Simulation summary

PtCo2NiSi8 (C2/m); LDA (remark: doubtful: it includes the strain energy of another functional's geometry); formation energy -0.6 eV per atom
GeN3O2Y3 (Fmm2, orthorhombic); r2SCAN; formation energy -2.1 eV per atom
CaIn2Si2 (P4mm, tetragonal); TPSS (remark: doubtful: it includes the strain energy of another functional's geometry); formation energy 0.1 eV per atom
C4GeSi5 (R3m, rhombohedral); PET-OMat-S (machine-learned potential); formation energy 0.0 eV per atom